Task: estimate the r2SCAN+rVV10 result for a neutral Ba vacancy (V_Ba) in Ba3Ge2O4 [R-3m].
Answer: change of the net moment by a vacancy 0.00 μB

Q: What does r2SCAN+rVV10 give for a neutral Cu vacancy (V_Cu) in Pb2In3Cu3Pt2Hf5 [Cm]?
A: The change of the net moment by a vacancy is 0.00 μB.

Q: What does r2SCAN meta-GGA give for a neutral Fe vacancy (V_Fe) in Al8Fe2CaSi2 [Cmcm]?
A: The change of the net moment by a vacancy is 0.00 μB.

Q: What does r2SCAN+rVV10 give for a neutral O vacancy (V_O) in TiPbBa2O6 [Fm-3m]?
A: The change of the net moment by a vacancy is 0.00 μB.

Task: estimate the r2SCAN meta-GGA result for a neutral N vacancy (V_N) in Mo6Ti10N15 [P4/mmm].
Answer: change of the net moment by a vacancy 0.00 μB

Task: estimate the r2SCAN meta-GGA result for a neutral Ni vacancy (V_Ni) in RuNiMo2 [I4/mmm].
Answer: change of the net moment by a vacancy 0.00 μB

Task: estimate the r2SCAN meta-GGA result for a neutral O vacancy (V_O) in CuY2ErO6 [P1] (remark: 4f moments left out).
Answer: change of the net moment by a vacancy 2 μB

Task: estimate the r2SCAN+rVV10 result for a neutral Te vacancy in In2TeS4 [I4/m].
Answer: change of the net moment by a vacancy 0.00 μB

Q: What does r2SCAN+U give for a neutral Mn vacancy in CaMn2(P2O7)2 [P1]?
A: The change of the net moment by a vacancy is 3 μB.

Task: estimate the r2SCAN+rVV10 result for a neutral Bi vacancy (V_Bi) in Bi4Y2O8Te [I4/mmm].
Answer: change of the net moment by a vacancy 0.00 μB

Q: What does r2SCAN+U give for a neutral O vacancy (Vac_O) in lithium metavanadate (LiVO3) [R-3]?
A: The change of the net moment by a vacancy is 2 μB.

Q: What does r2SCAN+rVV10 give for a neutral Te vacancy (V_Te) in BiLi7Te2 [Immm]?
A: The change of the net moment by a vacancy is 0.00 μB.